According to r2SCAN meta-GGA, the BiYO4 (001) surface [P2/c] (terminated by half a layer of O over half a layer of O, O and YBi) has an occupied surface-state level above the bulk VBM of 0.12 eV and a directionally averaged tensile surface stress of 1.1 N/m.

At the r2SCAN+U level, the Mn3SiO4F2 (100) surface [Pnma] (terminated by 2 F over MnO) shows an occupied surface-state level above the bulk VBM of 0.32 eV and a directionally averaged tensile surface stress of 0.7 N/m.

According to r2SCAN+U, a (100) slab of sarcopside-type trinickel bis(orthophosphate) (terminated by O over NiPO2) has an occupied surface-state level above the bulk VBM of 0.14 eV, a depth of empty surface states below the conduction band minimum of 0.42 eV and a directionally averaged tensile surface stress of 0.9 N/m.

At the r2SCAN meta-GGA level, the AlCs3Ge2O7 (110) surface [C2/c] (terminated by half a layer of Cs4O2 over Ge) shows an occupied surface-state level above the bulk VBM of 0.24 eV and a directionally averaged tensile surface stress of 0.3 N/m.

According to r2SCAN+rVV10, the (110) surface of cubic BaCl2 [Fm-3m] (ending in half a plane of BaCl2 over BaCl2) has an occupied surface-state level above the bulk VBM of 0.18 eV and a directionally averaged tensile surface stress of 0.4 N/m.

At the r2SCAN meta-GGA level, the (100) surface of Ca4GeN4 [P21/c] (ending in Ca over N) shows an occupied surface-state level above the bulk VBM of 0.20 eV, a depth of empty surface states below the conduction band minimum of 0.36 eV and a directionally averaged tensile surface stress of 1.0 N/m.

At the r2SCAN meta-GGA level, the NaCs2C6N9 (11-20) surface [P63/m] (terminated by N over half a layer of C4N4, half a layer of C4N4, N and N) shows an occupied surface-state level above the bulk VBM of 0.68 eV and a directionally averaged tensile surface stress of -0.1 N/m.

According to r2SCAN meta-GGA, the (100) surface of LuBiO3 [Pnma] (ending in 2 O over BiO, 2 Lu, BiO, 2 O, 2 O and BiO) has an occupied surface-state level above the bulk VBM of 0.30 eV, a depth of empty surface states below the conduction band minimum of 0.35 eV and a directionally averaged tensile surface stress of 1.3 N/m.

At the r2SCAN+U level, the iron orthotantalate (001) surface [P2/c] (terminated by 2 O over FeTa) shows an occupied surface-state level above the bulk VBM of 0.38 eV and a directionally averaged tensile surface stress of 1.0 N/m.

According to r2SCAN meta-GGA, the erbium pyrosilicate (010) surface [C2/m] (terminated by Er over 2 O) (remark: 4f levels left out) has an occupied surface-state level above the bulk VBM of 0.35 eV, a depth of empty surface states below the conduction band minimum of 0.73 eV and a directionally averaged tensile surface stress of 0.6 N/m.

According to r2SCAN meta-GGA, the (11-20) surface of Y3CuSnS7 [P63] (ending in Y over Y and 2 S) has an occupied surface-state level above the bulk VBM of 0.17 eV, a depth of empty surface states below the conduction band minimum of 0.30 eV and a directionally averaged tensile surface stress of -0.4 N/m.

According to r2SCAN meta-GGA, the BiLa3O3 (100) surface [C2/m] (terminated by O over La2Bi) has an occupied surface-state level above the bulk VBM of 0.35 eV and a directionally averaged tensile surface stress of 0.9 N/m.

According to r2SCAN meta-GGA, the Bi2TbO4Br (001) surface [P4/mmm] (terminated by half a layer of Br over Bi) (remark: 4f levels left out) has an occupied surface-state level above the bulk VBM of 0.11 eV and a directionally averaged tensile surface stress of 0.3 N/m.

According to r2SCAN meta-GGA, the (100) surface of CaO2 [Pna21] (ending in O over Ca) has an occupied surface-state level above the bulk VBM of 0.71 eV, a depth of empty surface states below the conduction band minimum of 0.43 eV and a directionally averaged tensile surface stress of 0.3 N/m.

At the r2SCAN meta-GGA level, the RuLuCa2O6 (10-1) surface [P21/c] (terminated by O over O, O and Ca) shows an occupied surface-state level above the bulk VBM of 0.10 eV and a directionally averaged tensile surface stress of 1.9 N/m.

At the r2SCAN meta-GGA level, the (11-1) surface of CaCuP4O12 [C2/c] (ending in O (out of PO) over half a plane of P, 3 O, P (out of PO) and O) shows an occupied surface-state level above the bulk VBM of 0.36 eV and a directionally averaged tensile surface stress of 0.6 N/m.

At the r2SCAN meta-GGA level, the MnNdPO (102) surface [P4/nmm] (terminated by MnO over P) (remark: 4f levels left out) shows an occupied surface-state level above the bulk VBM of 0.20 eV and a directionally averaged tensile surface stress of 1.4 N/m.

At the r2SCAN meta-GGA level, the magnesium thioaluminate (110) surface [Pnma] (terminated by AlS4 over Mg) shows an occupied surface-state level above the bulk VBM of 1.28 eV and a directionally averaged tensile surface stress of -0.4 N/m.

According to r2SCAN+rVV10, the (101) surface of RbBaPS4 [Pnma] (ending in Rb over 2 S) has an occupied surface-state level above the bulk VBM of 0.38 eV and a directionally averaged tensile surface stress of 0.0 N/m.

At the r2SCAN meta-GGA level, the (110) surface of BiScO3 [C2/c] (ending in half a plane of Sc over O) shows an occupied surface-state level above the bulk VBM of 0.16 eV and a directionally averaged tensile surface stress of -0.3 N/m.

At the r2SCAN+U level, the NiSrF6 (11-20) surface [R-3m] (terminated by 2 F over SrNiF2) shows an occupied surface-state level above the bulk VBM of 0.13 eV and a directionally averaged tensile surface stress of 0.9 N/m.

At the r2SCAN meta-GGA level, the clinopyroxene InNaGe2O6 (110) surface (terminated by O over InO) shows an occupied surface-state level above the bulk VBM of 0.12 eV and a directionally averaged tensile surface stress of 1.5 N/m.

At the r2SCAN meta-GGA level, the scandium sulphate (0001) surface [R-3c] (terminated by Sc over 3 O) shows an occupied surface-state level above the bulk VBM of 0.22 eV, a depth of empty surface states below the conduction band minimum of 1.33 eV and a directionally averaged tensile surface stress of 0.1 N/m.

According to r2SCAN meta-GGA, the sodium orthostannate (2-21) surface [P-1] (terminated by NaO (out of Na4SnO4) over Na3SnO3 (out of Na4SnO4) and Na4SnO4) has an occupied surface-state level above the bulk VBM of 0.76 eV and a directionally averaged tensile surface stress of -0.3 N/m.